First-principles data

When an isolated system of one neutral boron atom and one neutral titanium atom (lowest-energy state found, with respect to the isolated atoms) is calculated with scalar-relativistic MP2 (remark: not checked against measurements), the interaction potential at an internuclear distance of 0.8 Å is 56.55 eV, the interaction potential at an internuclear distance of 0.9 Å is 32.24 eV, the interaction potential at an internuclear distance of 1.1 Å is 10.14 eV, the interaction potential at an internuclear distance of 1.2 Å is 5.240 eV, the interaction potential at an internuclear distance of 1.3 Å is 2.250 eV and the interaction potential at an internuclear distance of 1.4 Å is 0.734 eV.
We ran scalar-relativistic r2SCAN on an isolated pair of neutral Rb and Pd atoms (lowest electronic state found, relative to the separate atoms) (remark: not checked against measurements) and found that its interaction potential at an internuclear distance of 1.3 Å is 47.08 eV, its interaction potential at an internuclear distance of 1.4 Å is 29.57 eV, its interaction potential at an internuclear distance of 1.5 Å is 18.24 eV, its interaction potential at an internuclear distance of 1.6 Å is 10.90 eV, its interaction potential at an internuclear distance of 1.8 Å is 3.185 eV and its interaction potential at an internuclear distance of 2 Å is 0.150 eV.
We ran scalar-relativistic r2SCAN on an isolated pair of neutral Na and Ba atoms (lowest electronic state found, relative to the separate atoms) (remark: not checked against measurements) and found that its interaction potential at an internuclear distance of 3 Å is 0.154 eV, its interaction potential at an internuclear distance of 3.25 Å is -0.176 eV and its interaction potential at an internuclear distance of 3.5 Å is -0.358 eV.
We ran scalar-relativistic ωB97M-V on an isolated pair of neutral Ag atoms (lowest electronic state found, relative to the separate atoms) (remark: not checked against measurements) and found that its interaction potential at an internuclear distance of 0.35 Å is 8611.2 eV, its interaction potential at an internuclear distance of 0.4 Å is 5916.8 eV, its interaction potential at an internuclear distance of 0.45 Å is 4254.5 eV, its interaction potential at an internuclear distance of 0.5 Å is 3156.6 eV, its interaction potential at an internuclear distance of 0.6 Å is 1801.3 eV and its interaction potential at an internuclear distance of 0.7 Å is 1026.8 eV.
We ran scalar-relativistic ωB97M-V on an isolated system of one neutral chromium atom and one neutral molybdenum atom (lowest-energy state found, with respect to the isolated atoms) (remark: not checked against measurements) and found that its interaction potential at an internuclear distance of 1.2 Å is 29.78 eV, its interaction potential at an internuclear distance of 1.3 Å is 15.66 eV, its interaction potential at an internuclear distance of 1.4 Å is 7.642 eV, its interaction potential at an internuclear distance of 1.5 Å is 3.436 eV, its interaction potential at an internuclear distance of 1.6 Å is 1.259 eV and its interaction potential at an internuclear distance of 1.8 Å is -0.408 eV.
We ran scalar-relativistic PBE0 on an isolated system of one neutral titanium atom and one neutral vanadium atom (lowest-energy state found, with respect to the isolated atoms) (remark: not checked against measurements) and found that its interaction potential at an internuclear distance of 1.8 Å is -1.045 eV.
When an isolated system of one neutral sulfur atom and one neutral zirconium atom (lowest-energy state found, with respect to the isolated atoms) is calculated with scalar-relativistic MP2 (remark: not checked against measurements), the interaction potential at an internuclear distance of 1.3 Å is 30.25 eV, the interaction potential at an internuclear distance of 1.4 Å is 17.91 eV, the interaction potential at an internuclear distance of 1.5 Å is 9.083 eV, the interaction potential at an internuclear distance of 1.6 Å is 3.184 eV, the interaction potential at an internuclear distance of 1.8 Å is -3.276 eV and the interaction potential at an internuclear distance of 2 Å is -5.650 eV.
When an isolated pair of neutral Tc and Sb atoms (lowest electronic state found, relative to the separate atoms) is calculated with scalar-relativistic PBE0 (remark: not checked against measurements), the interaction potential at an internuclear distance of 0.35 Å is 8526.2 eV, the interaction potential at an internuclear distance of 0.4 Å is 5857.9 eV, the interaction potential at an internuclear distance of 0.45 Å is 4211.5 eV, the interaction potential at an internuclear distance of 0.5 Å is 3129.2 eV, the interaction potential at an internuclear distance of 0.6 Å is 1795.3 eV and the interaction potential at an internuclear distance of 0.7 Å is 1032.2 eV.